First-principles data

Calculations on magnesium-site silver (AgMg) (site 1 of 2) in orthorhombic Mg$_3$MoN$_4$ (space group Pmn2$_1$) (1 out of 12) with mBJ yield a total magnetic moment per cell of 1 Bohr magnetons and a highest spin moment of any atom of 0.261 Bohr magnetons.
Calculations on oxygen-site carbon (CO) in trigonal SrRu$_2$O$_6$ (space group P-31m) (C doping level: 16.7%) with r2SCAN meta-GGA (remark: doubtful) yield a total magnetic moment per cell of 0.198 Bohr magnetons and a highest spin moment of any atom of 0.065 Bohr magnetons.